Compound  Space group  Method  Result  expt.
Ag2CO3  P21/m  optB88-vdW  calculated widest gap near the Fermi level 0.570 eV; calculated gap between filled and empty levels 0.570 eV  band gap 2.5 eV (monoclinic)
MgPb2Se3  P-3m1  HSE12  calculated smallest direct gap 1.132 eV  -